Simulation summary

| crystal | system | method | remark | result |
|---|---|---|---|---|
| oxygen vacancy in amorphous mixed Ga–Zn oxide, metal ratio Ga:Zn = 1:2 | number of atoms: 156, sample index: 2 | HSE06 + transition-state theory with r²SCAN prefactors | a learned potential made the glass; not checked against measurements; corrected for the glass's own relaxation | log10 of the defect diffusivity in cm²/s, charge +2, 100 °C -27.2; log10 of the defect diffusivity in cm²/s, charge +2, 200 °C -22.0; log10 of the defect diffusivity in cm²/s, charge +2, 300 °C -18.6; log10 of the defect diffusivity in cm²/s, charge +2, 400 °C -16.2 |
| oxygen vacancy in amorphous mixed Ga–Zn oxide, metal ratio Ga:Zn = 5:1 | number of atoms: 174, sample index: 1 | HSE06 (relaxed in HSE06) + transition-state theory with r²SCAN prefactors | a learned potential made the glass; not checked against measurements; corrected for the glass's own relaxation; a lower path may be missing | log10 of the defect diffusivity in cm²/s, charge +2, 100 °C -27.6; log10 of the defect diffusivity in cm²/s, charge +2, 200 °C -22.1; log10 of the defect diffusivity in cm²/s, charge +2, 300 °C -18.5; log10 of the defect diffusivity in cm²/s, charge +2, 400 °C -16.0 |
| oxygen vacancy in amorphous mixed In–Ga oxide, metal ratio In:Ga = 1:2 | number of atoms: 180, sample index: 7 | HISS + transition-state theory with r²SCAN prefactors | a learned potential made the glass; not checked against measurements | log10 D (cm²/s) at 100 °C, E_F at the CBM, with trapping in charge state 0 -35.0; log10 D (cm²/s) at 200 °C, E_F at the CBM, with trapping in charge state 0 -27.6; log10 D (cm²/s) at 300 °C, E_F at the CBM, with trapping in charge state 0 -22.7; log10 D (cm²/s) at 400 °C, E_F at the CBM, with trapping in charge state 0 -19.3 |
| V_O in a-In-Ga-Zn-O (In:Ga:Zn = 3:1:1) | number of atoms: 168, sample index: 2 | DD-PBE0 + transition-state theory with r²SCAN prefactors | a learned potential made the glass; not checked against measurements | log10 of the defect diffusivity in cm²/s, charge +2, 100 °C -23.5; log10 of the defect diffusivity in cm²/s, charge +2, 200 °C -18.8; log10 of the defect diffusivity in cm²/s, charge +2, 300 °C -15.8; log10 of the defect diffusivity in cm²/s, charge +2, 400 °C -13.7 |
| O-site vacancy in the amorphous phase of Ga2O3 | number of atoms: 180, sample index: 8 | HISS + transition-state theory with r²SCAN prefactors | a learned potential made the glass; not checked against measurements; the highest saddle's energy is only estimated | log10 D (cm²/s) at 100 °C, E_F at the CBM, with trapping in charge state 0 -53.8; log10 D (cm²/s) at 200 °C, E_F at the CBM, with trapping in charge state 0 -42.8; log10 D (cm²/s) at 300 °C, E_F at the CBM, with trapping in charge state 0 -35.6; log10 D (cm²/s) at 400 °C, E_F at the CBM, with trapping in charge state 0 -30.5 |
| H interstitial in an amorphous Ga-Zn mixed oxide (Ga:Zn = 1:1 by moles of metal) | number of atoms: 162, sample index: 8 | HSE06 (relaxed in HSE06) + transition-state theory with r²SCAN prefactors | a learned potential made the glass; the activation energy is too high, to judge by measurements | log10 of the defect diffusivity in cm²/s, charge +1, 100 °C -16.0; log10 of the defect diffusivity in cm²/s, charge +1, 200 °C -13.0; log10 of the defect diffusivity in cm²/s, charge +1, 300 °C -11.0; log10 of the defect diffusivity in cm²/s, charge +1, 400 °C -9.7 |
| hydrogen interstitial (H_i) in low-density amorphous InGaZnO4, density 5.24 g/cc | mean of the samples | HSE06 (relaxed in HSE06) + transition-state theory with r²SCAN prefactors | a learned potential made the glass; the activation energy is too high, to judge by measurements | log10 D (cm²/s) at 100 °C, E_F at the CBM, with trapping in charge state -1 -18.7; log10 D (cm²/s) at 200 °C, E_F at the CBM, with trapping in charge state -1 -15.2; log10 D (cm²/s) at 300 °C, E_F at the CBM, with trapping in charge state -1 -12.9; log10 D (cm²/s) at 400 °C, E_F at the CBM, with trapping in charge state -1 -11.3 |
| an O vacancy in amorphous In2O3 | mean over samples | r²SCAN + transition-state theory | a learned potential made the glass; not checked against measurements | log10 of the defect diffusivity in cm²/s, charge +2, 100 °C -16.1; log10 of the defect diffusivity in cm²/s, charge +2, 200 °C -13.0; log10 of the defect diffusivity in cm²/s, charge +2, 300 °C -11.0; log10 of the defect diffusivity in cm²/s, charge +2, 400 °C -9.6 |
| H interstitial in amorphous In-Ga-Zn-O (In:Ga:Zn = 1:1:2) | number of atoms: 162, sample index: 2 | r²SCAN + transition-state theory | a learned potential made the glass; the activation energy is too high, to judge by measurements | log10 D (cm²/s) at 100 °C, E_F at the CBM, with trapping in charge state -1 -15.7; log10 D (cm²/s) at 200 °C, E_F at the CBM, with trapping in charge state -1 -13.0; log10 D (cm²/s) at 300 °C, E_F at the CBM, with trapping in charge state -1 -11.3; log10 D (cm²/s) at 400 °C, E_F at the CBM, with trapping in charge state -1 -10.0 |
| an O vacancy in amorphous In-Zn oxide (In:Zn = 1:5) | 150-atom sample no. 5 | DD-PBE0 + transition-state theory with r²SCAN prefactors | a learned potential made the glass; not checked against measurements; the highest saddle's energy is only estimated | log10 of the defect diffusivity in cm²/s, charge +2, 100 °C -18.8; log10 of the defect diffusivity in cm²/s, charge +2, 200 °C -14.8; log10 of the defect diffusivity in cm²/s, charge +2, 300 °C -12.3; log10 of the defect diffusivity in cm²/s, charge +2, 400 °C -10.6 |
| oxygen vacancy in amorphous mixed Ga–Zn oxide, metal ratio Ga:Zn = 2:1 | number of atoms: 168, sample index: 7 | DD-PBE0 + transition-state theory with r²SCAN prefactors | a learned potential made the glass; not checked against measurements; corrected for the glass's own relaxation | log10 of the defect diffusivity in cm²/s, charge +2, 100 °C -26.9; log10 of the defect diffusivity in cm²/s, charge +2, 200 °C -21.5; log10 of the defect diffusivity in cm²/s, charge +2, 300 °C -18.0; log10 of the defect diffusivity in cm²/s, charge +2, 400 °C -15.6 |
| an O vacancy in amorphous In-Zn oxide (In:Zn = 1:2) | 156-atom sample no. 3 | HSE06 + transition-state theory with r²SCAN prefactors | a learned potential made the glass; not checked against measurements | log10 of the defect diffusivity in cm²/s, charge +2, 100 °C -19.7; log10 of the defect diffusivity in cm²/s, charge +2, 200 °C -15.9; log10 of the defect diffusivity in cm²/s, charge +2, 300 °C -13.4; log10 of the defect diffusivity in cm²/s, charge +2, 400 °C -11.7 |
| V_O in a-In-Ga-Zn-O (In:Ga:Zn = 1:1:4) | number of atoms: 156, sample index: 6 | DD-PBE0 + transition-state theory with r²SCAN prefactors | a learned potential made the glass; not checked against measurements; corrected for the glass's own relaxation | log10 of the defect diffusivity in cm²/s, charge +2, 100 °C -25.2; log10 of the defect diffusivity in cm²/s, charge +2, 200 °C -20.2; log10 of the defect diffusivity in cm²/s, charge +2, 300 °C -17.0; log10 of the defect diffusivity in cm²/s, charge +2, 400 °C -14.7 |
| V_O in a-In-Ga-Zn-O (In:Ga:Zn = 5:1:6) | number of atoms: 162, sample index: 2 | HSE06 + transition-state theory with r²SCAN prefactors | a learned potential made the glass; not checked against measurements; corrected for the glass's own relaxation | log10 D (cm²/s) at 300 °C, E_F at the CBM, with trapping in charge state 0 -13.5; log10 D (cm²/s) at 400 °C, E_F at the CBM, with trapping in charge state 0 -11.6 |
| V_O in a-In-Ga-Zn-O (In:Ga:Zn = 2:1:1) | mean of the samples | HISS + transition-state theory with r²SCAN prefactors | a learned potential made the glass; not checked against measurements | log10 of the defect diffusivity in cm²/s, charge +2, 100 °C -20.0; log10 of the defect diffusivity in cm²/s, charge +2, 200 °C -16.1; log10 of the defect diffusivity in cm²/s, charge +2, 300 °C -13.5; log10 of the defect diffusivity in cm²/s, charge +2, 400 °C -11.7 |
| interstitial H in amorphous Ga-Zn oxide (Ga:Zn = 1:5) | 150-atom sample no. 2 | DD-PBE0 + transition-state theory with r²SCAN prefactors | a learned potential made the glass; the activation energy is too high, to judge by measurements | log10 of the defect diffusivity in cm²/s, charge +1, 100 °C -18.6; log10 of the defect diffusivity in cm²/s, charge +1, 200 °C -14.9; log10 of the defect diffusivity in cm²/s, charge +1, 300 °C -12.5; log10 of the defect diffusivity in cm²/s, charge +1, 400 °C -10.9 |
| an O vacancy in amorphous In-Zn oxide (In:Zn = 1:3) | mean over samples | HISS + transition-state theory with r²SCAN prefactors | a learned potential made the glass; not checked against measurements | log10 of the defect diffusivity in cm²/s, charge +2, 100 °C -21.3; log10 of the defect diffusivity in cm²/s, charge +2, 200 °C -16.9; log10 of the defect diffusivity in cm²/s, charge +2, 300 °C -14.1; log10 of the defect diffusivity in cm²/s, charge +2, 400 °C -12.1 |
| an O vacancy in amorphous In-Ga oxide (In:Ga = 2:1) | 180-atom sample no. 3 | r²SCAN + transition-state theory | a learned potential made the glass; not checked against measurements | log10 of the defect diffusivity in cm²/s, charge +2, 100 °C -14.4; log10 of the defect diffusivity in cm²/s, charge +2, 200 °C -11.4; log10 of the defect diffusivity in cm²/s, charge +2, 300 °C -9.6; log10 of the defect diffusivity in cm²/s, charge +2, 400 °C -8.3 |
| H interstitial in amorphous In-Ga-Zn-O (In:Ga:Zn = 1:3:2) | mean of the samples | HSE06 (relaxed in HSE06) + transition-state theory with r²SCAN prefactors | a learned potential made the glass; the activation energy is too high, to judge by measurements | log10 D (cm²/s) at 100 °C, E_F at the CBM, with trapping in charge state -1 -19.1; log10 D (cm²/s) at 200 °C, E_F at the CBM, with trapping in charge state -1 -15.3; log10 D (cm²/s) at 300 °C, E_F at the CBM, with trapping in charge state -1 -12.8; log10 D (cm²/s) at 400 °C, E_F at the CBM, with trapping in charge state -1 -11.1 |
| V_O in a-In-Ga-Zn-O (In:Ga:Zn = 3:2:1) | number of atoms: 174, sample index: 1 | DD-PBE0 + transition-state theory with r²SCAN prefactors | a learned potential made the glass; not checked against measurements; the highest saddle's energy is only estimated | log10 D (cm²/s) at 100 °C, E_F at the CBM, with trapping in charge state 0 -26.7; log10 D (cm²/s) at 200 °C, E_F at the CBM, with trapping in charge state 0 -21.0; log10 D (cm²/s) at 300 °C, E_F at the CBM, with trapping in charge state 0 -17.4; log10 D (cm²/s) at 400 °C, E_F at the CBM, with trapping in charge state 0 -14.8 |
| oxygen vacancy in amorphous mixed In–Ga oxide, metal ratio In:Ga = 1:1 | number of atoms: 180, sample index: 4 | HSE06 + transition-state theory with r²SCAN prefactors | a learned potential made the glass; not checked against measurements; corrected for the glass's own relaxation | log10 D (cm²/s) at 100 °C, E_F at the CBM, with trapping in charge state 0 -22.3; log10 D (cm²/s) at 200 °C, E_F at the CBM, with trapping in charge state 0 -17.8; log10 D (cm²/s) at 300 °C, E_F at the CBM, with trapping in charge state 0 -14.9; log10 D (cm²/s) at 400 °C, E_F at the CBM, with trapping in charge state 0 -12.9 |
| V_O in a-In-Ga-Zn-O (In:Ga:Zn = 1:3:6) | number of atoms: 154, sample index: 3 | r²SCAN + transition-state theory | a learned potential made the glass; not checked against measurements | log10 of the defect diffusivity in cm²/s, charge +2, 100 °C -21.2; log10 of the defect diffusivity in cm²/s, charge +2, 200 °C -16.8; log10 of the defect diffusivity in cm²/s, charge +2, 300 °C -14.0; log10 of the defect diffusivity in cm²/s, charge +2, 400 °C -12.1 |
| oxygen vacancy in amorphous mixed In–Ga oxide, metal ratio In:Ga = 1:5 | number of atoms: 180, sample index: 2 | r²SCAN + transition-state theory | a learned potential made the glass; not checked against measurements | log10 of the defect diffusivity in cm²/s, charge +2, 100 °C -24.5; log10 of the defect diffusivity in cm²/s, charge +2, 200 °C -19.7; log10 of the defect diffusivity in cm²/s, charge +2, 300 °C -16.6; log10 of the defect diffusivity in cm²/s, charge +2, 400 °C -14.4 |
| an O vacancy in amorphous In-Ga-Zn oxide (In:Ga:Zn = 1:4:1) | 174-atom sample no. 1 | HSE06 + transition-state theory with r²SCAN prefactors | a learned potential made the glass; not checked against measurements; corrected for the glass's own relaxation; a lower path may be missing | log10 D (cm²/s) at 100 °C, E_F at the CBM, with trapping in charge state 0 -33.2; log10 D (cm²/s) at 200 °C, E_F at the CBM, with trapping in charge state 0 -26.8; log10 D (cm²/s) at 300 °C, E_F at the CBM, with trapping in charge state 0 -22.6; log10 D (cm²/s) at 400 °C, E_F at the CBM, with trapping in charge state 0 -19.7 |